Computed values

Compound  Space group  Theory  Formation energy per atom [eV per atom]  expt.
Ge2BiSbS5  R3m  r2SCAN+rVV10  -0.29  -
tetragonal PbSiGe2  P-4m2  LAK  0.23  -
tetragonal LuBiSc2O6  P4/mmm  DFT-PBEsol  -2.58  -
orthorhombic WSnO4  -  DFT-PBEsol  -1.96  WSnO4 (phase not stated): formation enthalpy -1163 kJ/mol, or -2.009 eV/atom (298 K)